Calculated properties

[GGA-PBE] PtNiGeSi (P4mm), (110) surface, 7.1 Å film: density of states within about 0.2 eV of the Fermi energy = 0.360 states/eV per atom
[GGA-PBE] (11-20)-oriented trigonal Al2Ge2La surface (#164), 6.5 Å film: density of states within about 0.2 eV of the Fermi energy = 0.329 states/eV per atom
[GGA-PBEsol] AuLiGa (F-43m), (110) surface, 19.1 Å film: density of states within about 0.2 eV of the Fermi energy = 0.388 states/eV per atom
[GGA-PBE] corundum-type Ti2O3 (R-3c), (0001) surface, 9.3 Å film: density of states within about 0.2 eV of the Fermi energy = 1.017 states/eV per atom
[GGA-PBEsol] monoclinic Al3Ir (#12): density of states within about 0.2 eV of the Fermi energy = 0.307 states/eV per atom, mean magnitude of the group velocity on the Fermi surface = 5.911 10⁵ m/s
[GGA-PBE] (100)-oriented tetragonal CaLi2 surface (#139), 13.3 Å film: density of states within about 0.2 eV of the Fermi energy = 0.805 states/eV per atom
[GGA-PBE] (100)-oriented orthorhombic Ca2GePd2 surface (#43), 4.9 Å film: density of states within about 0.2 eV of the Fermi energy = 0.845 states/eV per atom
[DFT-LDA] (11-20)-oriented hexagonal PbSb2Sn surface (#187), 10.3 Å film (remark: doubtful): density of states within about 0.2 eV of the Fermi energy = 0.460 states/eV per atom
[rev-vdW-DF2] HfZrCN (R3m), (11-20) surface, 8.1 Å film: density of states within about 0.2 eV of the Fermi energy = 0.269 states/eV per atom
[GGA-PBEsol] (0001)-oriented hexagonal HfSn2 surface (#180), 7.7 Å film: density of states within about 0.2 eV of the Fermi energy = 0.944 states/eV per atom
[DFT-LDA] (010)-oriented orthorhombic GeSc surface (#63), 15.2 Å film: density of states within about 0.2 eV of the Fermi energy = 0.569 states/eV per atom
[GGA-PBEsol] LuYPCl (R3m), (11-20) surface, 7.8 Å film: density of states within about 0.2 eV of the Fermi energy = 0.516 states/eV per atom
[r²SCAN] (10-10)-oriented hexagonal NiSe surface (#194), 12.6 Å film: density of states within about 0.2 eV of the Fermi energy = 0.626 states/eV per atom
[vdW-DF-cx] (010)-oriented orthorhombic ordered W0.75Mo0.25Si2 surface (#71), 11.8 Å film: density of states within about 0.2 eV of the Fermi energy = 0.439 states/eV per atom
[DFT-LDA] tetragonal CoIn2Ni (#123): density of states within about 0.2 eV of the Fermi energy = 0.633 states/eV per atom, mean magnitude of the group velocity on the Fermi surface = 4.117 10⁵ m/s, spin polarization around the Fermi energy = -2.98 %, maximum spin magnetic moment on a single atom = 0.428 μ_B
[vdW-DF-cx] Li2Sn5 (P4/mbm), (100) surface, 10.2 Å film: density of states within about 0.2 eV of the Fermi energy = 0.424 states/eV per atom